{"formula": "In2GaAl3N6", "sg": "Pm", "case": "neutral In vacancy (site 2 of 2), 24-atom cell, from the pure elements", "xc": "BEEF-vdW", "remark": "doubtful: it includes the strain energy of another functional's geometry", "energy of formation [eV]": 4.99}
{"formula": "pyrite-type PdN2", "case": "neutral lithium at an interstitial site, 48-atom cell, Pd-rich", "xc": "MACE-MPA-0+D3(BJ) (machine-learned potential)", "energy of formation [eV]": -0.23}
{"formula": "Mo3Rh5", "sg": "Amm2", "case": "neutral rhodium vacancy (site 2 of 3), 32-atom cell, Rh-rich", "xc": "SevenNet-l3i5 (machine-learned potential)", "energy of formation [eV]": 1.96}
{"formula": "Ba3Sr3As4P2", "sg": "P-62m", "case": "neutral copper at an interstitial site, 36-atom cell, from the pure elements", "xc": "optB88-vdW", "remark": "doubtful: it includes the strain energy of another functional's geometry", "energy of formation [eV]": 1.57}
{"formula": "Ni4CuAl3", "sg": "P4/mmm", "case": "neutral Ni-on-Cu antisite, 32-atom cell, from the pure elements", "xc": "PET-OMat-S (machine-learned potential)", "energy of formation [eV]": 0.10}
{"formula": "CuSnBiSe3", "sg": "P21/m", "case": "neutral Cu-on-Sn antisite, 24-atom cell, from the pure elements", "xc": "DFT-LDA", "remark": "doubtful: it includes the strain energy of another functional's geometry", "energy of formation [eV]": 1.48}
{"formula": "Ga4Te2SeS", "case": "neutral Ga vacancy (site 5 of 8) in a sheet, 32-atom cell, from the pure elements", "xc": "PBEsol+D3", "remark": "doubtful: it includes the strain energy of another functional's geometry", "energy of formation [eV]": 2.35}
{"formula": "Zn7Al", "sg": "P-6m2", "case": "neutral zinc vacancy (site 2 of 3), 48-atom cell, Zn-rich", "xc": "PET-OMat-S (machine-learned potential)", "remark": "doubtful: it relaxed to a cell whose proportions differ from the given one's by over 8%", "energy of formation [eV]": 0.33}
{"formula": "NbPd9Ag2", "sg": "P4/mmm", "case": "neutral palladium-on-silver antisite defect, 24-atom cell, from the pure elements", "xc": "rev-vdW-DF2", "remark": "doubtful: it includes the strain energy of another functional's geometry", "energy of formation [eV]": -0.05}
{"formula": "AgGeTaO5", "sg": "C2/c", "case": "neutral germanium vacancy, 32-atom cell, from the pure elements", "xc": "r2SCAN+rVV10", "energy of formation [eV]": 8.38}
{"formula": "UGa3", "sg": "Pm-3m", "case": "neutral boron at an interstitial site, 32-atom cell, U-rich", "xc": "GGA-PBEsol", "energy of formation [eV]": 1.25}
{"formula": "HfTa2Nb3N6", "sg": "P-6m2", "case": "neutral interstitial nitrogen, 48-atom cell, from the pure elements", "xc": "r2SCAN meta-GGA", "energy of formation [eV]": 4.38}
{"formula": "MnRh2In", "sg": "P4/mmm", "case": "neutral rhodium-on-indium antisite defect, under -1% of biaxial strain in the (001) plane, 32-atom cell, from the pure elements", "xc": "GGA-PBEsol", "energy of formation [eV]": 1.66}
{"formula": "Ni4AuS8", "sg": "F-43m", "case": "neutral nickel-on-sulfur antisite defect (4-fold site), 26-atom cell, from the pure elements", "xc": "GGA-PBEsol", "energy of formation [eV]": 1.72}
{"formula": "Sc2Ga2GeO8", "sg": "C2/m", "case": "neutral oxygen vacancy (next to 2 Ga and 1 Ge), 26-atom cell, from the pure elements", "xc": "DFT-LDA", "remark": "doubtful: it includes the strain energy of another functional's geometry", "energy of formation [eV]": 5.68}
{"formula": "HfRh2Ga", "sg": "P4/mmm", "case": "neutral nitrogen at an interstitial site, 32-atom cell, from the pure elements", "xc": "GGA-PBEsol", "energy of formation [eV]": 0.31}
{"formula": "Ti2VCN2", "sg": "I4mm", "case": "neutral vanadium vacancy, 30-atom cell, from the pure elements", "xc": "vdW-DF2", "energy of formation [eV]": 1.35}
{"formula": "SrLaPt2P2", "sg": "P63/mmc", "case": "neutral interstitial platinum, 48-atom cell, from the pure elements", "xc": "HSE06 hybrid DFT", "remark": "doubtful: it includes the strain energy of another functional's geometry", "energy of formation [eV]": 0.80}
{"formula": "NpOS", "sg": "P4/nmm", "case": "neutral neptunium vacancy, 24-atom cell, from the pure elements", "xc": "BEEF-vdW", "energy of formation [eV]": 7.64}
{"formula": "Ca2AuGa", "sg": "P4/mmm", "case": "neutral calcium vacancy, 32-atom cell, from the pure elements", "xc": "SevenNet-0 (machine-learned potential)", "energy of formation [eV]": 1.02}
{"formula": "SnGeSi2O8", "sg": "P-4", "case": "neutral oxygen vacancy (next to 1 Si), 24-atom cell, from the pure elements", "xc": "r2SCAN+D3(BJ)-ATM", "energy of formation [eV]": 3.54}
{"formula": "Ir3Pt", "sg": "I4/mmm", "case": "neutral iridium vacancy (site 2 of 2), 32-atom cell, Pt-rich", "xc": "r2SCAN+SOC", "energy of formation [eV]": 1.10}
{"formula": "Hg2Zn5S4Se3", "sg": "Cm", "case": "neutral sulfur vacancy (site 2 of 4), 42-atom cell, from the pure elements", "xc": "GGA-PBEsol", "energy of formation [eV]": 3.68}
{"formula": "CaCu12", "sg": "C2/m", "case": "neutral carbon at an interstitial site, 26-atom cell, Ca-rich", "xc": "r2SCAN meta-GGA", "energy of formation [eV]": 1.93}
{"formula": "CaYPt2", "sg": "P4/mmm", "case": "neutral platinum-on-calcium antisite defect, 32-atom cell, from the pure elements", "xc": "r2SCAN+SOC", "remark": "doubtful: it includes the strain energy of another functional's geometry", "energy of formation [eV]": 1.93}
{"formula": "TiCr2Mn", "sg": "F-43m", "case": "neutral titanium vacancy, 32-atom cell, from the pure elements", "xc": "vdW-DF2", "remark": "doubtful: it includes the strain energy of another functional's geometry", "energy of formation [eV]": 2.15}
{"formula": "braggite (PdPt3S4)", "case": "neutral palladium-on-sulfur antisite defect, 32-atom cell, from the pure elements", "xc": "r2SCAN+SOC", "energy of formation [eV]": 2.84}
{"formula": "Ba2Ga3Al", "sg": "Fmmm", "case": "neutral Ba interstitial, 24-atom cell, from the pure elements", "xc": "r2SCAN+SOC", "remark": "doubtful: it includes the strain energy of another functional's geometry", "energy of formation [eV]": 1.87}
{"formula": "Be4B", "sg": "P4/nmm", "case": "neutral B vacancy, 40-atom cell, B-rich", "xc": "DFT-LDA", "energy of formation [eV]": 2.29}
{"formula": "Mn2AgAl3", "sg": "P4/mmm", "case": "neutral aluminum-on-manganese antisite defect, 24-atom cell, from the pure elements", "xc": "GGA-PBEsol", "energy of formation [eV]": 0.70}
{"formula": "Sr2PtNSb", "sg": "P4/mmm", "case": "neutral Sb vacancy, 30-atom cell, from the pure elements", "xc": "GGA-PBEsol", "energy of formation [eV]": 1.26}
{"formula": "Hf5C3Sn2", "sg": "C2/m", "case": "neutral hafnium vacancy (site 3 of 3), 30-atom cell, from the pure elements", "xc": "HSE06 hybrid DFT", "remark": "doubtful: it includes the strain energy of another functional's geometry", "energy of formation [eV]": 4.84}